First-principles data

Crystal & Space group & System & Method & Remark & Classical barrier for electron capture at charge state 0 (configuration-coordinate diagram) [eV] & Marcus electron-capture barrier, q = 0 [eV] \\
\hline
monoclinic hafnium oxide & #14 & vacancy–yttrium complex (Vac$_\text{O}$–Y$_\text{Hf}$), 3-coordinate O site, mean O–Hf bond length 2.08 Å, spin-only moments 1 μB (charge 0) and 0 μB (charge -1) & DD-r2SCAN & such barriers missed their lab check, and real ones can be far lower & 0.11 & 0.09 \\